wurtzite-phase Al0.86Sc0.14N (0001) layer between two grounded N-terminated WN (0001) contacts, 8 cation planes thick, ordered alloy with zigzag chains of the rarer cation, NiAs-type WN strained to fit the film, abrupt single-domain model, at the interface that the polarization points toward
functional: r²SCAN+rVV10
remark: not checked against measurements; an electrode reconstructed
Al(film)–N(electrode) contacts per unit interface area: 9.9 per nm²
shortest contact distance between film Al and electrode N atoms: 1.97 Å
average contact length d_avg from aluminum in the film to nitrogen in the electrode: 2.04 Å
Sc(film)–N(electrode) contacts per unit interface area: 4.9 per nm²
shortest contact distance between film Sc and electrode N atoms: 2.30 Å
average contact length d_avg from scandium in the film to nitrogen in the electrode: 2.31 Å

AlN(0001), with three F for every four top Al atoms, W atom (bonded to 6 F, and to F of the surface) of intact adsorbed WF6, coverage 1.00 per nm²
functional: r²SCAN on r²SCAN+rVV10 geometries
remark: the slab has an unscreened polarization field; a bond of the surface opens
ground-state partial charge on W from Bader analysis: 3.40 e

monoclinic HfO2 (P21/c), Al on Hf's site next to S on O's site, charge +3, on the O site with 3 Hf at 2.04 to 2.14 Å
functional: r2SCAN
remark: such values missed their lab check, which had only other elements; the frozen core may make Hf's shifts 10 to 20% too large
Hf 4f initial-state CLS (binding-energy scale, perfect-crystal reference) of one atom at a distance of 3.2 Å from the defect centre: 0.74 eV
Hf 4f initial-state CLS (binding-energy scale, perfect-crystal reference) of one atom at a distance of 3.6 Å from the defect centre: 0.83 eV
hafnium 4f initial-state core-level shift (CLS) in binding energy with respect to the pristine crystal, for the one atom with the lower value among 2 inequivalent types 3.7 Å from the center of the defect: 0.52 eV
average initial-state Hf 4f core-level shift (CLS, binding-energy scale) from pristine bulk for 2 atoms in the shell 3.7 Å from the defect center, higher in value of the shell's 2 environments: 0.81 eV

VSi2 (P6222), S trapped at a vacancy of Si, S next to 5 V and 7 Si
functional: r2SCAN
remark: not checked against measurements
binding energy E_b between the vacancy and the S interstitial (zero-point vibrations omitted, positive if binding is favourable): 6.78 eV
E_bind(S_i–vacancy) incl. ZPE (attraction positive): 6.79 eV

N-covered CoSi2(111), Si-Co-Si trilayer terminated (0.9 N per nm², starting from the bare surface), 1.10 nm^2 surface supercell
functional: r²SCAN+rVV10
remark: a rebuilt layer, which a real surface needn't reach; from a provisional projection; r2SCAN+rVV10's magnetism here may be an artefact
⟨ICOHP⟩_N–Si for added N bonded to 1 Co and 3 Si: -5.51 eV
mean ICOBI(N–Si) bond order, added N bonded to 1 Co and 3 Si: 0.64
avg. N–Co ICOHP, added N bonded to 1 Co and 3 Si: -3.18 eV
⟨ICOBI⟩_N–Co bond order for added N with 1 Co and 3 Si neighbours: 0.42

α-Al2O3 (R-3c), S on O's site, charge +1, spin 1/2, about C2 symmetry, nucleus: O with 4 Al at 1.83 to 1.98 Å, 2.91 Å from the atom with the most spin, mean of 2 alike
functional: HSE06
remark: this charge is never the stable one; the sign means little, as η is near 1
quadrupolar coupling constant χ of oxygen-17: 2.43 MHz
asymmetry parameter η: 0.93

amorphous In-Ga-Zn-O (In:Ga:Zn = 5:1:3), In atom (bonded to 6 O at 2.16 to 2.30 Å), melt-quench model no. 6, without defects
functional: r²SCAN with semicore states
remark: such values missed their lab check, which had only other elements; a learned potential made the glass
C_Q(¹¹⁵In): -158 MHz

La at the Cu(111)/TiN(111) coincidence interface with N-terminated TiN, A = 0.66 nm² per solute, coincidence lattice of 4:3 surface meshes, azimuthal rotation 30°, TiN strained by -2.4% and -2.4%
functional: RPBE
remark: the same calculation in r2SCAN missed its lab check; an idealized interface, with no sites tried inside the TiN; may depend strongly on the coverage; the two sides sheared, so it depends on the coverage
change in ideal work of separation per segregant atom, Rice-Wang thermodynamic model, segregant on the TiN fracture surface (negative if embrittling): -3.86 eV

bare TiN(100), ordered monolayer of C6H6O (R-OH → RO* + ½ H2, R = phenyl), 4.48 molecules per nm², 2 per cell
functional: rev-vdW-DF2
remark: this kind of calculation missed its lab check; such changes were mostly too negative
change in work function after coating (Δφ): 0.77 eV

α-cristobalite SiO2(101), reconstructed and bearing NH2, with 0.6 NH2 nm⁻² replaced by F, reaction NH2(surface) + 1/2 F2(g) → F(surface) + 1/2 N2(g) + H2(g), 1.63 nm^2 surface supercell
functional: rev-vdW-DF2//r²SCAN+rVV10
remark: not checked against measurements; the surface is metastable, as it has a lower form
ΔE_r averaged over coverage from 0 to this value: -2.60 eV

one zirconium atom on an unsupported 1T-phase PtS2 monolayer with one sulfur vacancy on the upper side, adsorbed from above, 47-atom sheet supercell
functional: HSE06+rVV10 on r²SCAN+rVV10 geometries
highest occupied molecular orbital (HOMO) energy with respect to the vacuum on the atom's side of the sheet: -6.34 eV
bottom empty electronic level, measured from the vacuum level on the side where the atom sits: -3.95 eV

gallium antimonide (GaSb) (No. 216), Sb recoil, 13.1 eV transferred to an atom coordinated to 4 Ga, single event, 144 atoms per cell, 0 K, initial momentum along [0.75 0.4 1], 54° off the direction to a bonded atom, Sb lying 4.1 Å downrange at a lateral offset of 1.4 Å
functional: RPBE on r²SCAN geometries
remark: not checked against measurements
maximum potential energy along the trajectory relative to the perfect crystal: 9.79 eV

CaMgSi2O6 (amorphous), reaction Si-O + HF → Si-F + H-O of one molecule with one Si-O bond, at one 1.62 Å bond picked for a low transition state, with the attacked Si bonded to 4 O, and the leaving O to 1 Si and 2 Mg at angles of 110° and 120° to the bond, at the transition state
functional: r²SCAN+rVV10
remark: a learned potential made the glass; other bonds change too; the highest of 2 saddles; the attacked bond doesn't fully break
imaginary frequency (rest of the glass fixed): 472 1/cm
Si···O separation of the attacked centre and the leaving atom: 1.61 Å
Si–F_mol distance at the attacked Si: 2.83 Å
separation of the migrating hydrogen from the molecule-derived fluorine: 0.96 Å
distance d(O–H) between the leaving and transferred atoms: 1.95 Å

polar orthorhombic (Pca21) ZrO2 with N on 3.12% of the anion sites and compensating vacancies on 1.56% of the O sites, (001) film at -2% biaxial strain, Zr32O61N2 cell, uniform polarization reversal through the tetragonal structure
functional: r2SCAN
remark: not checked against measurements
ferroelectric switching barrier: 34.5 meV per formula unit
energy difference between the reversed and initial states at fixed dopant positions: 13.7 meV per formula unit
ferroelectric polarization P_s along c, half of the total reversal 2P_s: 54.0 μC/cm²

non-crystalline In-Ga oxide of metal composition In:Ga = 3:1, In atom (with a share of the trapped electrons; neighbours O at 2.03, 2.17 and 2.18 Å; nearest metal In at 3.10 Å; 1.5 Å from the defect) at an O vacancy (charge 0; the missing O was bonded to 4 In; nearest metals In at 1.5 Å, In at 2.2 Å, In at 2.2 Å, In at 2.5 Å and In at 3.7 Å)
functional: r2SCAN
remark: not checked against measurements; a learned potential made the glass; with the core hole its sign may differ
initial-state chemical shift of the In 1s binding energy from its mean in the defect-free film: 0.64 eV
initial-state In 1s core-level shift (CLS) from the same atom's binding energy in the pristine structure: 0.52 eV

dissociation of adsorbed cyclo[CCCHCHCHCH] into cyclo[CCCCHCHCH]* and H* on Si/Ti-terminated Ti5Si3(0001)
functional: RPBE//rev-vdW-DF2
remark: the program warned about an electronic state
activation energy from the adsorbed reactant: 1.68 eV